Calculated properties

We ran r2SCAN+rVV10 on orthorhombic ordered K0.25Na0.75Br (space group Cmmm, No. 65) and found that its field gradient Vzz (K) is 0.42 ×10²¹ V/m², its field gradient's asymmetry (K) is 0.85, its quadrupole coupling size (K) is 0.613 MHz and its highest NQR line (K) is 0.341 MHz. We ran r2SCAN+rVV10 on orthorhombic Al2EuSe4 (space group Cccm, No. 66) and found that its field gradient Vzz (Eu) is 5.94 ×10²¹ V/m², its field gradient's asymmetry (Eu) is 0.49, its quadrupole coupling size (Eu) is 130 MHz, its highest NQR line (Eu) is 37.3 MHz, its field gradient Vzz (Al) is -0.88 ×10²¹ V/m² and its field gradient's asymmetry (Al) is 0.32.